First-principles data

When Nb2MoO8 (space group Cmm2, orthorhombic) (+2% biaxial strain in the (001) plane) is calculated with HSE06, the lattice constant a is 3.834 Å, the lattice constant b is 20.89 Å, the lattice constant c is 3.920 Å, the density is 4.334 g/cm³, the mean distance to the nearest neighbour is 1.844 Å and the shortest distance from O to its first shell of neighbours is 1.693 Å.
When Ca2Al3Ga5 (space group C222) is calculated with r2SCAN, the lattice constant a is 6.032 Å, the lattice constant b is 10.88 Å, the lattice constant c is 6.023 Å, the density is 4.281 g/cm³ and the mean distance to the nearest neighbour is 2.673 Å.